First-principles data

Crystal  Space group  Case  experimental value  Functional  Remark  Result
Nb5Pd4As4  -  slab model of the (110) surface, thickness ~7 Å, Au replacing the outermost Pd atoms  -  OFR2  -  density of electronic states g(E) within roughly 0.2 eV on either side of the Fermi level 0.650 states/eV per atom
MnPdS2  R-3m, no. 166  -  -  MACE-MPA-0 (machine-learned potential)  -  ΔEf -0.48 eV atom⁻¹
CaPdSn2  Cmcm, no. 63  -  -  PBEsol+DMFT  -  largest long-lived d-shell local moment in the paramagnetic state 0.000 μB; largest instantaneous d-electron local moment 0.658 μB; m*/m_band 1.004
ZrNbNiP  P21/m, no. 11  -  -  r2SCAN meta-GGA  -  a 5.148 angstrom; b-axis length 3.567 angstrom; unit-cell edge length c 7.214 angstrom
post-perovskite sodium nickel trifluoride  -  -  NaNiF3 (perovskite, Pnma): ordered moment = 2.2 μB (for Ni, neutron diffraction)  PBEsol+SOC  not the ground state  maximum atom-resolved spin moment 1.663 μB; maximum on-site orbital magnetic moment (absolute value) 0.147 μB
Rb3Tl2AgO2S  P-4m2, no. 115  -  -  r2SCAN meta-GGA  -  calculated bandgap 0.93 eV
(100)-oriented YbCu2Si2 surface  I4/mmm, no. 139  7.8 Å thin film  -  r2SCAN meta-GGA  -  average nearest-neighbour interatomic distance 2.459 angstrom; slab thickness between the outermost nuclei 6.227 angstrom; minimum interatomic distance 2.316 angstrom
(10-10)-oriented Na3Ba3AsSb2 surface  P-62m, no. 189  21.6 Å thin film  -  PET-OMat-S (machine-learned potential)  -  specific surface energy 0.49 J/m2
Zr2PdNi3In2  P-4m2, no. 115  Ti on the Zr site, substituted fraction x = 1/8  -  DFT (PBEsol)  -  substitution energy E_sub 0.39 eV
Mo3SnS6Se2  P3m1  As substituting for S (site 2 of 6), 1 in 18  -  HSE06 hybrid DFT  doubtful: it includes the strain energy of another functional's geometry  substitution energy E_sub 1.76 eV
cubic barium zirconium oxide  -  P on the O site, substituted fraction x = 1/24  -  r2SCAN meta-GGA  -  ⟨dNN⟩ (dopant site, 2-fold coordination) 2.440 angstrom; ΔV_atom/V_atom 3.026 %
(101)-oriented Hf3Zn2 surface  P4/mmm, no. 123  9.5 Å thin film  -  DFT (PBEsol)  -  work function Φ 4.08 eV
Sr5MgZn2  Fmmm  neutral Mg-on-Zn antisite, 32-atom cell, from the pure elements  -  DFT (PBEsol)  -  E_f 0.39 eV
(110)-oriented Mg3Zn2In surface  P4/mmm, no. 123  9.2 Å thin film  -  r2SCAN meta-GGA  doubtful  density of electronic states g(E) within roughly 0.2 eV on either side of the Fermi level 0.443 states/eV per atom
(100)-oriented cesium tetrafluoroantimonate surface  C2, no. 5  7.5 Å thin film  -  r2SCAN meta-GGA  -  specific surface energy 0.12 J/m2
CaPd4Al6  P-6m2, no. 187  -  -  BEEF-vdW  -  density of electronic states g(E) within roughly 0.4 eV on either side of the Fermi level 0.350 states/eV per atom